- clean Ru(0001) surface, bis(ethylcyclopentadienyl)ruthenium adsorbed on a full inhibitor layer of pentanenitrile (bound by BuCN → C5H8N* + ½ H2; 2.5 per nm²), 1.57 nm² surface unit cell: r²SCAN+rVV10 shortest H–Ru distance between the molecule and the surface (H in the molecule, Ru in the surface) 2.69 Å, Ru height of the precursor above the pristine layer's top heavy atom 2.4 Å, net charge of the adsorbed molecule by Bader charge analysis -0.01 e